Q: What does r2SCAN give for MgHfZrPd (P4mm, No. 99)?
A: The lattice constant a is 3.266 Å, the lattice constant c is 7.443 Å, the density is 8.373 g/cm³, the mean distance to the nearest neighbour is 2.868 Å and the mean distance from Mg to its 13 nearest neighbours is 3.096 Å.

Task: estimate the rev-vdW-DF2 result for a 2D sheet of PbZnSe2 (bilayer, 0° twist, Se at the hollow site) (remark: doubtful).
Answer: work function 2.9 eV

Task: estimate the r²SCAN+D3(BJ) result for ZrTiCl4Br4 (P-1, No. 2) (2/2 SL).
Answer: volume 29 Å³/atom

Q: What does rMS-RPBEl give for HfZrFeNi (Amm2, No. 38)?
A: The calculated band gap is 0.0 eV.

Task: estimate the r2SCAN result for Cs5KSbAs (P3m1) (2 + 2 superlattice).
Answer: calculated band gap 0.2 eV

Q: What does PBEsol give for Ni2MnFe (P4/mmm) (1 + 1 superlattice) (remark: not the ground state)?
A: The transverse speed of sound in a polycrystal is 3.526 km/s and the elastic Debye temperature is 530.4 K.

Q: What does r²SCAN+rVV10 give for NiPtGe4 (P2/m, No. 10) (1/1 SL)?
A: The density of states within about 0.4 eV of the Fermi level is 0.357 states/eV per atom.

Task: estimate the PET-OMAD-S (machine-learned potential) result for Zr2Ta2Pt4SiGe3 (Pm, No. 6) (1/1 SL).
Answer: shear modulus (Hill average) 68.76 GPa, Young's modulus (Hill average) 184.1 GPa, highest zone-centre vibration of the computed cell 388.8 cm⁻¹, Poisson's ratio (Hill average) 0.339, longitudinal speed of sound in a polycrystal 4.554 km/s and transverse speed of sound in a polycrystal 2.249 km/s